Task: estimate the PET-OMat-S+D3(BJ) (machine-learned potential) result for a neutral Mg_Cd center (site 2 of 5) in ordered Mg0.375Cd0.625S (space group R3m) (48-atom cell, chemical potentials of the pure elements).
Answer: defect formation energy -1.64 eV